HCO(a) → CH(a) + O(a) on the Ir(100) facet | rev-vdW-DF2 | carbon-oxygen distance in the activated complex (bond being broken) 1.99 Å | rigid-slab imaginary frequency at the first-order saddle point, given as a positive number 425 cm^-1 | net charge on the adsorbate at the saddle point (Bader partitioning) -0.82 e | ΔZPE‡ (forward) -0.05 eV